DFT results

When monoclinic PdNi2 [C2/m] is calculated with OFR2, the D(E) averaged from about 0.2 eV below to about 0.2 eV above EF is 1.405 states/eV per atom, the near-EF spin polarization is -79.58 % and the maximum local spin moment is 0.772 μB.